1. Al2B4As3PSb2 (space group Cm): HSE06 hybrid DFT mean distance from P to its nearest neighbour 1.979 Å, mean distance from As to its nearest neighbour 2.164 Å
2. Ba5Sb2P2 (space group Cc): r2SCAN meta-GGA mean distance from P to its nearest neighbour 2.936 Å, mean distance from Sb to its nearest neighbour 3.017 Å